FeOF (Pnma) by r2SCAN+U -> volume 12 Å³ per atom
CaZnS2 (Pna21) by DFT-r2SCAN -> volume 21 Å³ per atom
Rb2Zr2S3 (R-3m) by rev-vdW-DF2 -> volume 27 Å³ per atom
SnSi20As24 (C2/m) by r2SCAN+rVV10 -> volume 23 Å³ per atom
ScNiC2 (Amm2) by DFT-r2SCAN -> volume 11 Å³ per atom
Ba2NiGe2 (P21/m) by DFT-r2SCAN -> volume 30 Å³ per atom
NaSr2Zr2Zn8 (R3m) by DFT-PBEsol -> volume 22 Å³ per atom
TiNbMnFe (F-43m) by DFT-r2SCAN -> volume 13 Å³ per atom